{"compound": "Sc6Ir5Pt(010) surface", "space_group": "No. 65", "system": "6.6 Å film", "method": "GGA-PBEsol", "E_surf [J m⁻²]": 2.05}
{"compound": "Zr5Sn3Si", "space_group": "No. 193", "system": "neutral Sn_Si, 36-atom cell, from the pure elements", "method": "r2SCAN+SOC", "remark": "doubtful: it includes the strain energy of another functional's geometry", "formation enthalpy [eV]": 1.29}
{"compound": "TaSi2C3", "space_group": "Cm", "system": "neutral Ta vacancy (site 1 of 2), 36-atom cell, from the pure elements", "method": "r²SCAN", "formation enthalpy [eV]": 1.74}
{"compound": "Rh4NiIn5(110) surface", "space_group": "No. 123", "system": "8.8 Å film", "method": "HSEsol", "calculated band gap [eV]": 0.00}
{"compound": "BaPtAl2(001) surface", "space_group": "No. 63", "system": "14.6 Å film", "method": "HSE", "electronic density of states near the Fermi level (within about 0.2 eV) [states/eV per atom]": 0.455}
{"compound": "FeCoPd2P2", "space_group": "P-4m2", "method": "r²SCAN", "electronic density of states near the Fermi level (within about 0.4 eV) [states/eV per atom]": 0.544}
{"compound": "Zr3CrAl2C2", "space_group": "No. 156", "system": "Mn_Cr, 1 in 4", "method": "r²SCAN", "unit-cell edge length a [Å]": 3.242, "c lattice constant [Å]": 14.08, "average distance from the dopant site to its 3 nearest neighbors [Å]": 2.086, "atomic volume change ΔΩ/Ω0 [%]": -0.291}
{"compound": "AgSn2", "space_group": "No. 139", "method": "r²SCAN", "electronic density of states near the Fermi level (within about 0.4 eV) [states/eV per atom]": 0.373}
{"compound": "Ge7C5", "space_group": "No. 8", "system": "Al_Ge (site 5 of 7), 1 in 21", "method": "HSE", "electronic density of states near the Fermi level (within about 0.4 eV) [states/eV per atom]": 0.079}
{"compound": "Ga8BiSe7", "space_group": "No. 12", "system": "close pair", "method": "DFT-LDA", "calculated gap between the highest occupied and lowest unoccupied levels [eV]": 0.057}
{"compound": "Mg6AuBi2", "space_group": "No. 189", "system": "neutral Vac_Mg (10-fold site), 27-atom cell, from the pure elements", "method": "GGA-PBEsol", "formation enthalpy [eV]": 1.32}
{"compound": "Mg2SiO4", "space_group": "No. 122", "system": "neutral Si_i, 56-atom cell, from the pure elements", "method": "HSE", "formation enthalpy [eV]": 5.97}
{"compound": "MgAg2Cu", "space_group": "No. 69", "method": "MS0", "electronic density of states near the Fermi level (within about 0.4 eV) [states/eV per atom]": 0.283}
{"compound": "Mg4PdAu2", "space_group": "No. 166", "method": "PET-OMAD-S (machine-learned potential)", "bulk elastic modulus [GPa]": 73}
{"compound": "MnCo₂Ge", "space_group": "Fm3̄m", "system": "Y incorporated on the Mn sublattice, site fraction 1/8", "method": "GGA-PBEsol", "electronic density of states near the Fermi level (within about 0.4 eV) [states/eV per atom]": 0.422, "degree of spin polarisation around EF [%]": 58.14, "total magnetization of the cell [Bohr magnetons]": 36, "maximum spin magnetic moment on a single atom [Bohr magnetons]": 3.080}
{"compound": "Pt2AuCu2Pd3", "space_group": "C2/m", "method": "EAM (force field)", "V/N [Å³ per atom]": 14.2}